Calculated properties

Pb2CdAs2 (space group Cmc21) (+1.5% shear strain between [100] and [001]) was studied in DFT (PBE) (remark: doubtful), where its mean electron mass equals 0.33 electron masses.
Ba₂Ti₂Co₂As₄O (space group I4/mmm) (+2.4% biaxial strain in (001), no Poisson relaxation) was studied in DFT (PBE), where its density of states within about 0.4 eV of the Fermi level equals 0.685 states/eV per atom, its spin polarisation near the Fermi level equals 3.95 %, its largest spin moment on one atom equals 0.642 μB, its energy relative to the unstrained cell equals 14.09 meV/atom and its mean in-plane stress, positive in tension equals 4.583 GPa.
Within DFT (PBE), HfSnTe2Se2 (space group C2) (+1.5% uniaxial strain along [100], other dimensions held) (remark: doubtful) is found to have a hole mass (harmonic mean over directions) of 0.950 m_e.
Within DFT (PBE), Li₂In (space group Cmcm) is found to have a bulk modulus of 29 GPa.